r²SCAN gives a Ga(Sn) center in Y₄CSn₂ in I4/mmm (1 in every 10 substituted) an a-axis lattice constant of 4.786 Å, a cell length c of 15.87 Å, a mean dopant-site bond length (CN = 9) of 3.254 Å and a relative variation of the volume per atom of -0.578 %.
GGA-PBEsol gives Sn substituting for Ga in NbRhCoGa in F-43m (1 in 8) a density of electronic states g(E) within roughly 0.4 eV on either side of the Fermi level of 0.681 states/eV per atom, a spin polarisation in the vicinity of the Fermi level of -16.50 %, a net spin magnetisation per cell of 15.32 Bohr magnetons and a maximum local spin moment of 1.388 Bohr magnetons.
BEEF-vdW gives the (101) surface of TiV3 in P4/nmm (8.7 Å film) a vacuum work function of 3.83 eV.
LAK gives a nanosheet of O3-NiO₂ (4-layer) a computed smallest direct gap of 1.931 eV.
DFT-LDA predicts that AgNO3 in R-3c has a computed maximum bandgap in the neighbourhood of the Fermi energy of 1.556 eV and a computed gap between the highest occupied and lowest unoccupied levels of 1.556 eV.
r2SCAN+rVV10 predicts that PdPt₅B₄ in C2 (remark: doubtful: it includes the strain energy of another functional's geometry) has a formation energy per atom of -0.24 eV per atom.
HSE predicts that a neutral Bᵢ center in Ta₃Ru₄Cu in Pmmm (32 atoms per supercell, pure elements as reference) (remark: doubtful: it includes the strain energy of another functional's geometry) has a formation energy of 1.01 eV.
r2SCAN+SOC predicts that a Ca(Mo) center in MoP in P3m1 (1 in every 18 substituted) has a density of electronic states g(E) within roughly 0.4 eV on either side of the Fermi level of 0.396 states/eV per atom.